Simulation summary

amorphous In-Zn oxide (In:Zn = 1:5), O atom (bonded to 1 In and 3 Zn; 3.91 Å from the defect) at interstitial H (charge +1; as a hydroxyl; nearest metals Zn at 2.4 Å, Zn at 2.4 Å, Zn at 2.4 Å, Zn at 2.5 Å and Zn at 2.5 Å) / DFT-r2SCAN (remark: not checked against measurements; a learned potential made the glass; without the cell's charged background, about 0.2 eV higher per unit of positive charge; with the core hole its sign may differ) / O 1s XPS binding energy shift (initial-state approximation) referenced to the mean of all O sites in the defect-free film 0.70 eV / O 1s BE shift (initial state only, same atom, defective minus pristine) 0.12 eV